Li2HgSiO4 (I-42m) by r2SCAN → magnetic moment 0.00 μ_B/atom
potassium aurate (Pmmm), (010) face by r2SCAN → ionization energy 3.01 eV